Computed values

S substituting for Ti at the coincidence interface of C54 TiSi2(001) with two sheets of graphene, substituting on the most open Ti site, one solute atom per 0.59 nm², matched at 1:4 surface cells, rotated by 0.1°, graphene strained by -2.8% and -3.4%, with a the shortest axis and c the longest
functional: r2SCAN+rVV10
remark: not checked against measurements; an idealized interface, with no sites tried inside the graphene; the solute relaxes over 1 Å off that site
solute binding energy relative to a substitutional site in bulk TiSi₂, negative if bound: -2.68 eV